Compound & Symmetry & System & Method & Remark & Conduction-band effective mass [m0] \\
\hline
HfWO$_{5}$ & Pmc2$_{1}$ & - & DFT (PBEsol) & doubtful & 0.96 \\
BaSrTi$_{2}$O$_{6}$ & Fm$\bar{3}$m & (111)-plane biaxial strain: -3%, cell clamped out of plane & DFT (PBEsol) & - & 0.51 \\
Na$_{2}$ZnSe$_{2}$ & Ibam & fixed Na$_{2}$ZnS$_{2}$ cell & DFT-LDA & - & 0.17 \\
W3MoSe8 & P-6m2 & at 4 GPa & PBE+D3(BJ) & - & 0.43 \\
Pb2ZrTiO6 & Pmm2 & -0.5% biaxial strain in the (001) plane & SCAN & doubtful & 1.22 \\
PbSiCl$_{6}$ & C2 & +2.4% strain applied along the [100] axis & RPBE+D3 & doubtful & 2.07 \\
Mg$_{3}$CdZn$_{2}$O$_{6}$ & Cm & +2% equibiaxial strain in (001) & LAK & - & 0.29 \\
beta-NaFeO2-type ZnGeN$_{2}$ & - & +2% equibiaxial strain in (001) & DFT (PBE) & - & 0.15 \\